| Crystal | Case | Method | Remark | Log10 of the reaction probability per collision from the gas (300 °C, if the layer doesn't block it) |
|---|---|---|---|---|
| reaction AlI3* → AlI2* + I* on Al-terminated γ-TiAl(110) precovered with 3.7 CH3CH(CH3)O per nm² | supercell area of 1.37 nm² | harmonic transition-state theory on RPBE//rev-vdW-DF2 | the saddle has no imaginary mode on a rigid slab; the layer rearranges into a higher form than its reference, and a lower one may exist; the search may have missed a lower arrangement of the layer; the barrier may be too low, as DFT didn't follow the whole path; any barrier to entering the layer is left out; an earlier saddle may be higher; may be too fast, as any rise to the separated fragments isn't counted | -24.0 |
| elementary step RuCl2(CO)3* ⟶ RuCl2(CO)2* + CO* on RuAl(100) (Al termination) precovered with 1.9 CH3CH(CH2)CH3/nm² | supercell area of 1.07 nm² | harmonic transition-state theory on RPBE//rev-vdW-DF2 | may be too fast, as any rise to the separated fragments isn't counted | 0.0 |
| reaction H2* → 2 H* on Al-terminated Al3Ta(110) precovered with 10.0 C per nm² | supercell area of 1.4 nm² | harmonic transition-state theory on RPBE//rev-vdW-DF2 | the surface itself rearranges; counts from the reactant's rearranged layer; may include a further rebuilding of the surface; a lower path may have been missed | -6.0 |
| the reaction SiH2Cl2* → SiHCl2* + H* on Si-terminated tetragonal WSi2(112) precovered with 14.5 O per nm² | 1.24 nm² cell | harmonic transition-state theory on rev-vdW-DF2 | this method missed its lab check on clean surfaces' barriers; the layer has a lower arrangement that the search missed; the barrier may be too high, as the path starts above the reactants' lowest state; the surface itself rearranges; the layer rearranges into a higher form than its reference, and a lower one may exist; may include a further rebuilding of the surface | -22.3 |
| reaction Mo((CH3)3CN)2(N(CH3)2)2* → Mo((CH3)3CN)2(CH3NCH2)(N(CH3)2)* + H* on Si-terminated tetragonal MoSi2(112) precovered with 1.8 (CH3)3CN per nm² | supercell area of 1.65 nm² | harmonic transition-state theory on RPBE//rev-vdW-DF2 | the barrier may be far too high, as the path may not begin at the reactant's lowest pose; the surface itself rearranges; only an estimate, as no saddle converged; may be too fast, as any rise to the separated fragments isn't counted | -43.1 |
| HCOOH* → HCOO* + H* on Ru(0001) at a DMBD precoverage of 1.3 nm⁻² | 1.59 nm² cell, dmbd: 2,3-dimethylbutadiene | harmonic transition-state theory on rev-vdW-DF2 | this method missed its lab check on clean surfaces' barriers; any barrier to entering the layer is left out | 0.0 |
| reaction Ir(C2H4)2(acac)* → Ir(C2H4)(acac)* + C2H4* on Ir(111) precovered with 5.6 NH per nm² | 1.61 nm² cell, acac: acetylacetonate | harmonic transition-state theory on r2SCAN+rVV10//rev-vdW-DF2 | the same calculation in rev-vdW-DF2 missed its lab check on clean surfaces' barriers; the layer has a lower arrangement that the search missed; the layer rearranges into a higher form than its reference, and a lower one may exist; the search may have missed a lower arrangement of the layer; any barrier to entering the layer is left out; may be too fast, as any rise to the separated fragments isn't counted | 0.0 |
| reaction Rh(acac)(cod)* → Rh(cyclo[CCH2CH2CHCHCH2CH2CH])(acac)* + H* on Rh(211) precovered with 7.9 O per nm² | 1.78 nm² cell, acac: acetylacetonate, cod: 1,5-cyclooctadiene | harmonic transition-state theory on r2SCAN+rVV10//rev-vdW-DF2 | the same calculation in rev-vdW-DF2 missed its lab check on clean surfaces' barriers; the surface itself rearranges; any barrier to entering the layer is left out; the slab's lower magnetic state isn't used; may be too fast, as any rise to the separated fragments isn't counted | 0.0 |
| the reaction HCl* → Cl* + H* on Si-terminated CoSi2(111) precovered with 5.4 N per nm² | 1.12 nm² cell | harmonic transition-state theory on optB88-vdW//rev-vdW-DF2 | the same calculation in rev-vdW-DF2 missed its lab check on clean surfaces' barriers; the surface itself rearranges; counts from the reactant's rearranged layer; may include a further rebuilding of the surface; the layer is metastable | -1.1 |
| reaction Ni(CH2CHCH2)(Cp)* → Ni(Cp)* + CH2CHCH2* on Ni/Si-terminated NiSi(111) precovered with 5.2 Cl per nm² | supercell area of 1.16 nm² | harmonic transition-state theory on RPBE//rev-vdW-DF2 | the layer rearranges into a higher form than its reference, and a lower one may exist; the search may have missed a lower arrangement of the layer; may be too fast, as any rise to the separated fragments isn't counted | -25.9 |
| reaction CH4* → CH3* + H* on Co/Si-terminated CoSi(100) precovered with 6.8 CH3 per nm² | supercell area of 1.17 nm² | harmonic transition-state theory on RPBE//rev-vdW-DF2 | - | -16.2 |
| HBr* → Br* + H* on Al-terminated Al3Ti(110) with 8.6 Br/nm² preadsorbed | supercell area of 1.4 nm² | harmonic transition-state theory on RPBE//rev-vdW-DF2 | the layer has a lower arrangement that the search missed; the surface itself rearranges; counts from the reactant's rearranged layer; may include a further rebuilding of the surface | -16.7 |